Calculations on orthorhombic SnGaNi4 (space group Pmc2_1, orthorhombic) with DFT (r2SCAN) yield a plasma frequency of 2.94 eV, a rms Fermi velocity of 3.50 ×10⁵ m/s, a resistivity times mean free path of 21.4 ×10⁻¹⁶ Ω m², a lowest plasma frequency of 2.36 eV, a highest plasma frequency of 3.74 eV and a resistivity times mean free path along best axis of 13.6 ×10⁻¹⁶ Ω m².
Calculations on ScHfB4 (space group P6/mmm) with DFT (r2SCAN) yield a plasma frequency of 5.51 eV, a rms Fermi velocity of 7.36 ×10⁵ m/s, a resistivity times mean free path of 12.2 ×10⁻¹⁶ Ω m², a lowest plasma frequency of 5.48 eV, a highest plasma frequency of 5.52 eV and a resistivity times mean free path along best axis of 11.9 ×10⁻¹⁶ Ω m².
Calculations on trigonal Ga2InPd2Sr (space group P-3m1, trigonal) with DFT (r2SCAN) yield a plasma frequency of 5.56 eV, a rms Fermi velocity of 9.33 ×10⁵ m/s, a resistivity times mean free path of 15.5 ×10⁻¹⁶ Ω m², a lowest plasma frequency of 1.97 eV, a highest plasma frequency of 6.66 eV and a resistivity times mean free path along best axis of 11.1 ×10⁻¹⁶ Ω m².
With DFT (r2SCAN), we obtain for rhombohedral GaAg12Mg7 (space group R3m, rhombohedral) a plasma frequency of 6.91 eV, a rms Fermi velocity of 11.1 ×10⁵ m/s, a resistivity times mean free path of 11.8 ×10⁻¹⁶ Ω m², a lowest plasma frequency of 5.93 eV, a highest plasma frequency of 7.35 eV and a resistivity times mean free path along best axis of 10.5 ×10⁻¹⁶ Ω m².